DFT (PBEsol) predicts that Ti2TaAl3 [P-3m1] (remark: without LO-TO splitting) has a highest optical phonon frequency at Γ of 344 cm⁻¹.
DFT (r2SCAN) predicts that ZrTiPt2Si2 [P-4m2] ((100) plane strained biaxially by -1.6%) (remark: without LO-TO splitting) has a highest optical phonon frequency at Γ of 372 cm⁻¹.
DFT (r2SCAN) gives Zr2Pt2GaSb [I-42d] (remark: without LO-TO splitting) a highest optical phonon frequency at Γ of 236 cm⁻¹.
SevenNet-l3i5 (machine-learned potential) predicts that Mg2ZnCdSn2O8 [Imm2] (remark: without LO-TO splitting) has a highest optical phonon frequency at Γ of 646 cm⁻¹.
rVV10 gives Sn2NiF6 [P-3] (remark: without LO-TO splitting) a highest optical phonon frequency at Γ of 388 cm⁻¹.
DFT (PBEsol) predicts that Ga3In2N4Sb [Imm2] (remark: without LO-TO splitting) has a highest optical phonon frequency at Γ of 652 cm⁻¹.
DFT (PBEsol) predicts that Ba3Ti2O7 [Fmm2] (remark: without LO-TO splitting) has a highest optical phonon frequency at Γ of 610 cm⁻¹.
DFT (PBEsol) gives Ga5AlN4As2 [P3m1] (remark: without LO-TO splitting) a highest optical phonon frequency at Γ of 610 cm⁻¹.